Calculated properties

We ran DFT-PBEsol on Sn2Cd3Se4Te in Imm2, No. 44 (remark: doubtful: the gap is so narrow that the bands may be inverted) and found that its m_e* is 1.18 m_0. When MnTiCl6 in R-3, No. 148 is calculated with DFT-PBEsol (remark: doubtful), the m_e* is 0.97 m_0.